Calculated properties

B2 ScIr (space group Pm-3m), (100) surface
functional: r2SCAN
E_surf: 2.29 J/m^2

Zr2Se2S (space group #12), (131) slab
functional: r2SCAN
E_surf: 0.58 J/m^2

Hg2GeSiAs4 (space group I-4), (110) surface
functional: PBEsol
E_surf: 0.51 J/m^2

Nb6MoRu (space group I4/mmm), (103) surface
functional: r²SCAN+rVV10
E_surf: 3.10 J/m^2

RhCuB (space group #43), (110) slab
functional: r2SCAN
E_surf: 1.73 J/m^2

KLaSe2 (space group R-3m), (10-17) surface
functional: r2SCAN
E_surf: 0.41 J/m^2

Ni4Be3Si (space group #166), (01-18) slab, spin-restricted
functional: r2SCAN
E_surf: 2.10 J/m^2

Ir3Ge7-type molybdenum antimonide, (110) slab
functional: r2SCAN
E_surf: 0.99 J/m^2

Na2HfWO6 (space group R-3), (01-18) surface
functional: r2SCAN
E_surf: 1.27 J/m^2

Ba3Y2O6 (space group #139), (100) slab
functional: r2SCAN
E_surf: 0.76 J/m^2

Li2BeI4 (space group #121), (101) slab
functional: r²SCAN+rVV10
E_surf: 0.19 J/m^2

PrAuTe2 (space group #57), (001) slab
functional: r²SCAN+rVV10
E_surf: 0.69 J/m^2